Simulation summary

Compound  Space group  Case  Theory  Remark  Result
hexagonal Ge2Bi2Te5  P-3m1, no. 164  -  rVV10  -  V/N 32.7 Å3/atom
hexagonal Y2CN2O2  P63/mmc, no. 194  -  r²SCAN  doubtful: two programs disagree under PBEsol  phonon thermal conductivity along the c-axis at 300 K 4.616 W/m-K
rhombohedral Sr3W2O9  R-3m, no. 166  -  GGA-PBEsol  -  V/N 12.6 Å3/atom
rhombohedral HgGaSSe  R3m, no. 160  -  HSE06+D3(BJ)  -  ΔEf -0.20 eV atom⁻¹
cubic Ba2RuInO6  Fm-3m, no. 225  +1% equibiaxial strain in (111)  GGA-PBEsol  not the ground state; without LO-TO splitting  highest-frequency Γ mode without LO–TO splitting 746 1/cm
NaAuBaTeSe  P2  -2.4% uniaxial strain along [010], other dimensions held  HSE  -  computed direct gap Eg,dir 3.075 eV
trigonal ZrGe2O6  P-31m, no. 162  +2.25% shear, axes [11-20] and [0001]  GGA-PBEsol  -  lowest zone-center optical phonon frequency (negative if imaginary) 172.1 1/cm; mean high-frequency relative permittivity 4.713; orientationally averaged refractive index in the long-wavelength limit 2.171
rhombohedral HfMo2Si2C5  R3m, no. 160  -  HSE  -  ΔEf 0.27 eV atom⁻¹
orthorhombic yttrium fluorosulfide (YSF)  Pnma, no. 62  ε_biax = -3% in the (001) plane, all other strains zero  r2SCAN+D3(BJ)  -  computed E_gap 3.34 eV
monoclinic Sr4ZnCdBi4  Cm, no. 8  +2.4% equibiaxial strain in (001)  r²SCAN  -  V/N 35.5 Å3/atom
Hf2Mo2CN3  P4/mmm  -  r2SCAN-L  -  electronic density of states near the Fermi level (within about 0.2 eV) 0.568 states/eV per atom
YVCu2Te4  P2/m  -  GGA-PBEsol  -  electronic density of states near the Fermi level (within about 0.2 eV) 0.537 states/eV per atom; spin polarization ratio near the Fermi energy 81.80 %; shear modulus (VRH average) 18.14 GPa; E_Hill 48.55 GPa; maximum atom-resolved spin moment 2.233 Bohr magnetons; polycrystalline Poisson's ratio ν (Hill average) 0.339